Simulation summary

Crystal	Case	Functional	Remark	Result
C_O with added F near the a-Al₂O₃/a-InGaZnO₄ interface	1.2 Å deep in a-InGaZnO₄, measured from interface 1	hybrid DFT (HSE06)	one site in one model; this method missed its lab check	A_iso(C1̄3) at the site of maximum spin density, q = +4 467.9 MHz
Al on Si's site with added H near the interface of nitrided SiO2 on the polar faces of 4H-SiC	nitrided SiO₂/4H-SiC interface 1 (Si face, (0001)), 5.8 Å into the 4H-SiC	hybrid DFT (HSE06)	one site in one model; this method missed its lab check	A_iso(C1̄3) at the site of maximum spin density, q = +1 28.8 MHz